DFT results

crystal  space group  functional  result
Ba12H5F19  P-42m  HSE06 hybrid DFT  net magnetic moment 0.00 μB per atom
TcMo3Nb3  Pnma  r2SCAN meta-GGA  shear modulus 108 GPa; Young's modulus 281 GPa